Crystal & Symmetry & Theory & Electronic density of states near the Fermi level (within about 0.2 eV) [states/eV per atom] & VRH shear modulus G [GPa] & E_VRH [GPa] & Poisson's ratio from the Hill-averaged bulk and shear moduli \\
\hline
SnTiSe2Te2 & P2/m & r²SCAN+rVV10 & 0.253 & 15.93 & 40.91 & 0.284 \\